β-Si3N4, N on the Si site, charge -2, spin 1/2, about C1 symmetry, nucleus: N with 2 Si at 1.61 to 1.62 Å, 2.58 Å from the atom with the most spin; HSE06; ¹⁴N isotropic hyperfine coupling constant 6.33 MHz; dipolar hyperfine coupling T of ¹⁴N (A∥ = A_iso + 2T) 1.51 MHz; ¹⁴N nuclear quadrupole coupling constant 0.98 MHz; EFG asymmetry (V_xx − V_yy)/V_zz 0.34; Voronoi atomic spin population ρ 0.026 electrons; s contribution to the site's PAW-sphere spin magnetisation 0.002 electrons
amorphous InGaZnO4, H atom (of a hydroxyl; nearest O at 1.016 and 1.55 Å; its O has Zn at 1.94 Å (which has 4 O), In at 2.15 Å (5 O), In at 2.30 Å (5 O)) at interstitial H (charge +1; as a hydroxyl; nearest metals In at 2.5 Å, Ga at 2.5 Å, Zn at 2.5 Å, In at 2.5 Å and In at 3.0 Å); r2SCAN (remark: such values missed their lab check, which had only other elements; a learned potential made the glass); ²H quadrupole coupling constant C_Q 0.155 MHz; electric-field-gradient (EFG) asymmetry η 0.12